crystal, space group, case, method, remark, result, experiment
AuInTe2, P3m1, "(11-20) surface, 9.1 Å film", MACE-MPA-0 (machine-learned potential), -, surface energy γ 0.18 J m⁻², -
AuCu2Sn, #63, "(001) surface plane, 6.6 Å film", PBE+D3(BJ), -, electronic DOS in a window of about ±0.2 eV centered on the Fermi energy 0.377 states/eV per atom, -
NaLiTaNbO6, #5, -, SevenNet-l3i5 (machine-learned potential), -, θD from the mean sound velocity 293.1 K, -
L10 NiPd, -, -, DFT (PBEsol), -, electronic DOS in a window of about ±0.4 eV centered on the Fermi energy 1.492 states/eV per atom; electron spin polarization in an energy window around EF -57.19 %; Hill shear modulus 83.15 GPa; E_VRH 220.4 GPa; largest local spin magnetic moment μ_spin 0.804 μ_B; Poisson's ratio (Voigt–Reuss–Hill average) 0.325, -
indium(III) antimonide (InSb), -, "slab cut parallel to the (10-10) plane, about 12 Å thick, with Bi for the outermost Sb", DFT (PBEsol), -, E_vac − E_VBM 4.16 eV, -
tantalum(V) oxide (Ta2O5), #65, "(010) surface plane, 13.1 Å film", BLYP, -, surface energy γ 0.52 J m⁻², -
Zr2CS MAX phase, P63/mmc, "N substituting for S, 12.5% N", r2SCAN meta-GGA, "doubtful: the average over energy may be far from the value at the Fermi level itself, and can even change the other way", electronic DOS in a window of about ±0.4 eV centered on the Fermi energy 0.210 states/eV per atom, -
MgAl, #51, -, DFT-LDA, -, V/N 18.3 Å3/atom, -
TaMoN2, #164, -, DFT-LDA, -, lowest zone-center optical phonon frequency (negative if imaginary) 176.9 cm⁻¹, -
W2MoSi6, C2/m, "(001) surface, 17.9 Å film", WC, -, vacuum work function 3.89 eV, -
GeSiO4, #20, "(110) surface plane, 10.2 Å film", vdW-DF2, -, E_vac − E_VBM 8.64 eV, -
zinc(II) selenide (ZnSe), -, "(110) surface plane, 12.2 Å film", HSE06@PBE, -, theoretical Eg 2.55 eV, "bulk ZnSe (zincblende, F-43m): band gap = 2.82 eV (direct)"
Sn4SSe2Te, #6, "two-dimensional crystal, 2 layers", DFT-LDA, -, mh* (harmonic average over directions) 0.149 mₑ, -
CaMgO4, #14, "(001) surface plane, 10.3 Å film", DFT (PBEsol), -, CBM depth below vacuum 1.51 eV, -
HfGeSi4N8, #160, -, DFT-LDA, -, static dielectric constant ε0 19.7, -
GeSi3C3Sn, #160, "(11-20) surface plane, 8.4 Å film", DFT-LDA, doubtful: it includes the strain energy of another functional's geometry, surface energy γ 1.32 J m⁻², -